Computed values

crystal & symmetry & functional & remark & ΔE_mix vs. P213 PdSbSe and P213 PdSbTe [meV atom⁻¹] \\
\hline
Pd2Sb2TeSe & P21 & PBE & doubtful: it includes the strain energy of another functional's geometry & 11.91 \\